Computed values

MACE-MPA-0 (machine-learned potential) gives a neutral tin-on-palladium antisite defect (site 2 of 5) in NbPd12Sn3 (P4/mmm) (32-atom simulation cell, with respect to the elemental phases) a defect formation energy of 1.49 eV.